Formula; Symmetry; Theory; Remark; Net moment [μB per atom]
Rb11Hg(COS)(OCN)11; P1; r2SCANh; -; 0.00
Mg7Mo8O30(O2); C2; r2SCAN+U; -; 0.00
RbTe2Se; R3m; r2SCAN+rVV10; -; 0.00
TiMoAl2Si2 (titanium molybdenum aluminum silicide); P4/mmm; r2SCAN; -; 0.00
intermetallic YSc2Rh; Pnma; r2SCAN; -; 0.14
Mn15FeV4N20 (manganese iron vanadium nitride); P4/m; r2SCAN; -; 0.20
Hf3Si2S; Pmmn; r2SCAN; -; 0.00
Nb6Ir2B9 (niobium iridium boride); Fmmm; r2SCAN; -; 0.00
Co15Ni2Sn; Cmcm; r2SCAN; the magnetic order is undecided; 1.58
CuTaO4 (copper tantalum oxide); Imma; r2SCAN+U+rVV10; -; 0.33
Zn27Se26 (zinc selenide); F-43m; r2SCAN; -; 0.00
Cu2MgSiTe4; I-42m; r2SCAN; -; 0.00
Li3Pr4CuMo8O32; C2; r2SCANh; 4f moments left out; 0.00
HfTe6 (hafnium telluride); C2/m; r2SCAN+D4; -; 0.00
Li2SrCaAl6N8; P42/m; r2SCAN; -; 0.00
NaSiO(OH)3; R-3; r2SCAN+rVV10; -; 0.00
LiLaAg15Ga8Al7Se32; P2; HSEsol; -; 0.00
BiGaO3 (bismuth gallium oxide); R-3c; r2SCAN; -; 0.00
Ag2HgSiTeSe3; Cm; r2SCAN+rVV10; -; 0.00
intermetallic SrCuGa; P213; r2SCAN; -; 0.00
Li6Zn3Ga2WS12; P222; r2SCAN; -; 0.00
Sn3I4Br2; Fddd; r2SCAN+rVV10; -; 0.00
Mg6Nb5O17(PO4); Cm; r2SCANh; -; 0.00
Ca2TaO4F; Pnma; HSE06; -; 0.00
VMoC2 (vanadium molybdenum carbide); R-3m; r2SCAN; -; 0.00
Ti4N5 (titanium nitride); Fmmm; r2SCAN; -; 0.00
Rb2Co3Ni6In6Sn5; R-3m; r2SCAN+rVV10; the magnetic order is undecided; 0.23
Ca3Sn2Sb2Te2; P-3m1; r2SCAN+rVV10; -; 0.00
BaTe; R-3m; r2SCAN+rVV10; -; 0.00
CaC2 (calcium carbide); I4/mmm; r2SCAN; -; 0.00
Ca4PrTb3Al4Te16; P-1; r2SCAN+rVV10; 4f moments left out; 0.00
CaCu5V2O12 (calcium copper vanadium oxide); P21/m; r2SCAN; the magnetic order is undecided; 0.00